## V₄WMo₅ intermetallic (space group P4/mmm)
r2SCAN meta-GGA results
avg. Bader charge (V): 0.66 e
avg. Bader charge (W): -0.13 e
avg. Bader charge (Mo): -0.50 e

## indium vanadium fluoride (In₂VF₆) (space group P2₁/c)
r²SCAN+U results
magnitude of C_Q(V): 9.97 MHz
highest ν_NQR(V): 2.13 MHz

## Rh₃GeBi₂ (space group Cmc2₁)
r2SCAN meta-GGA results
imaginary dielectric function ε_2 (interband only) at 0.5 eV: 81
imaginary dielectric function ε_2 (interband only) at 0.75 eV: 51
imaginary dielectric function ε_2 (interband only) at 1 eV: 34
imaginary dielectric function ε_2 (interband only) at 1.25 eV: 31
imaginary dielectric function ε_2 (interband only) at 1.5 eV: 27
imaginary dielectric function ε_2 (interband only) at 2 eV: 19

## BaNiAl₄ intermetallic (space group Pmma)
r2SCAN meta-GGA results
average volume of barium atoms by Bader partitioning: 28.4 Å³
average volume of nickel atoms by Bader partitioning: 30.9 Å³
average volume of aluminum atoms by Bader partitioning: 16.3 Å³

## NaH₂PO₄ (sodium dihydrogen phosphate) (space group P2₁/c)
r²SCAN + SOC results
energy separation of the spin-split valence bands: 0.00 meV
valence-band spin-splitting coefficient α: 0.00 eV Å
spin-splitting energy ΔE (CB): 0.00 meV
conduction-band spin-splitting coefficient α: 0.00 eV Å

## Ni₂W(CN)₈ (space group I4/mcm)
r2SCAN meta-GGA results
binding energy per atom relative to free atoms (SOC included): 5.76 eV atom⁻¹

## LaYPt2Ga2 (space group P-3m1)
r2SCAN meta-GGA results
EFG V_zz (La): -7.63 ×10²¹ V/m²
asymmetry parameter of the electric field gradient at La: 0.00
magnitude of C_Q(La): 38.0 MHz
highest ν_NQR(La): 8.14 MHz
EFG V_zz (Y): -0.31 ×10²¹ V/m²
asymmetry parameter of the electric field gradient at Y: 0.00

## barium gallium germanide (Ba₃Ga₂Ge₃) (space group Cmcm)
r2SCAN meta-GGA results
worst-axis resistivity scaling figure of merit ρ_0 × λ: 124 ×10⁻¹⁶ Ω m²

## MgZr₄Au₅ intermetallic (space group P4/mmm)
r2SCAN meta-GGA results
width of the hyperbolic region: 0.00 eV
interband ε_2 averaged over 800–2500 nm: 31

## PdTeO₃ (space group P2₁/m)
r²SCAN+rVV10 results
hole eff. mass (b direction): 0.80 m_e
hole effective mass along a direction 9° from [101]: 2.5 m_e
hole effective mass along a direction 19° from [101̄]: 4.5 m_e

## calcium zinc antimonide (CaZnSb₂) (space group I4/mmm)
r²SCAN+rVV10 results
ε_1 at 633 nm: 9.9
Im(ε) at 633 nm: 5.1

## MgPt5As (space group P4/mmm)
r2SCAN meta-GGA results
imaginary dielectric function ε_2 (interband only) at 3 eV: 14
imaginary dielectric function ε_2 (interband only) at 5 eV: 6.5

## K3Be2F8 (space group R-3m)
r2SCAN meta-GGA results
E_f: -3.0 eV atom⁻¹

## In₈Sn₃ intermetallic (space group C2/m)
r2SCAN meta-GGA results
ε_1 at 633 nm: -38
Im(ε) at 633 nm: 24

## RhIrO4 (space group I41md)
r2SCAN meta-GGA results
Drude plasma energy ħΩ_p: 3.24 eV
r.m.s. Fermi speed: 2.80 ×10⁵ m/s
λ × ρ_0: 14.0 ×10⁻¹⁶ Ω m²
minimum unscreened plasma frequency: 2.93 eV
ω_p,max: 3.39 eV
ρλ product along the best axis: 13.3 ×10⁻¹⁶ Ω m²

## C3H3O3N2Br (space group P21/m)
r²SCAN+rVV10 results
EFG V_zz (Br): 90.5 ×10²¹ V/m²
asymmetry parameter of the electric field gradient at Br: 0.05
magnitude of C_Q(Br): 675 MHz
highest ν_NQR(Br): 338 MHz